Cs3RbCu2P2 (Pm) by r²SCAN+rVV10 => electron density of states mass 0.40 m_e, effective density of conduction states at 300 K 6.3e+18 per cm³, distance to the next conduction band 0.61 eV, hole mass 1.4 m_e, hole density of states mass 1.4 m_e, effective density of valence states at 300 K 4.4e+19 per cm³
tetragonal ordered Cs0.5K0.5EuBi (P4mm), 151Eu nuclear gamma resonance (NGR) spectrum by r²SCAN+rVV10 => isomer shift against EuF3 (Eu) -9.5 mm/s, quadrupole coupling (Eu) 5.95 mm/s, field gradient Vzz (Eu) 4.73 ×10²¹ V/m², field gradient's asymmetry (Eu) 0.06
cubic Y4AsS3 (Pm-3m) by r²SCAN => colour CIELAB (L*) 64, colour CIELAB (a*) 37, colour CIELAB (b*) 42, colour CIELAB (C*) 56
trigonal PuLi2Br6 (P-31m) by HSE => calculated band gap 2.17 eV